DFT results

HSE06+D3 run on kesterite-type ZnCu2SiTe4 finished: ΔEf = -0.23 eV per atom
r2SCAN run on Mn2PrSi2C in P4/mmm, #123 finished: shear modulus = 93.7 GPa, elastic modulus (E) = 223 GPa
r2SCAN run on BiPd6Fe in Fm-3m, #225 finished: ΔEf = -0.16 eV per atom
r2SCAN run on Ru3Sr2O8 in C2/m, #12 finished: density ρ = 5.60 g cm⁻³, energy relative to competing phases = 39 meV per atom, crystal binding energy relative to isolated atoms = 5.29 eV per atom
HSE06 run on MoHfN2 in P6_3/mmc, #194 finished: theoretical E_gap = 0.00 eV
the RPA on a second structure type (on r²SCAN's orbitals) run on AuMgSb in F-43m, #216 finished: RPA relative energy of the ZrBeSi-type structure = 279 meV per atom, magnitude of the RPA energy difference from the ZrBeSi-type phase = 279 meV per atom
rev-vdW-DF2 run on Pt2S3 in R-3m, #166 finished: average volume per atom = 17.9 Å3/atom
PBEsol+DMFT at 600 K with a fixed double counting, paramagnetic run on Ta3Al2C in P4132 finished: Eg (DMFT, paramagnetic) = 0.0 eV, DMFT mass renormalization = 1.10, DMFT-calculated electronic heat capacity coefficient per f.u. = 3.9 mJ/(mol K²), largest instantaneous local magnetic moment along one axis from DMFT = 1.66 Bohr magnetons, largest long-time local moment (z component, paramagnetic DMFT) = 0.10 Bohr magnetons
diffusion Monte Carlo on cohesion (with LDA's fixed nodes, against r²SCAN+rVV10) run on Mg2CaP2 in P-3m1, #164 finished: ΔE_coh (DMC − DFT) = -0.27 eV per atom
r²SCAN+rVV10 run on inverse perovskite Sr3SbN finished: average volume per atom = 27.5 Å3/atom
r2SCAN run on In3AlF6 in Immm finished: density ρ = 4.53 g cm⁻³, energy relative to competing phases = 86 meV per atom, crystal binding energy relative to isolated atoms = 4.19 eV per atom
r2SCAN run on V4La11O26 in P-1, #2 finished: density ρ = 5.43 g cm⁻³, energy relative to competing phases = -6 meV per atom, crystal binding energy relative to isolated atoms = 6.77 eV per atom, electronic density of states at the Fermi level N(EF) = 0.22 per eV per atom
r2SCAN run on AlGa3Ni4 in Cm, #8, treated as non-magnetic finished: ΔEf = -0.40 eV per atom
HSE06 run on WCu2O5 in C2/m, #12 finished: maximum local magnetic moment = 0.75 Bohr magnetons, volume magnetization μ0M = 0.00 T, energy of the lowest non-ferromagnetic order relative to the ferromagnetic state = -4 meV per magnetic atom
r2SCAN run on TmN in Fm-3m, #225 (remark: 4f moments left out) finished: net spin moment = 0.00 μB per atom
r2SCAN run on Sn3ZnRb in Cmcm, #63 finished: average volume per atom = 29.1 Å3/atom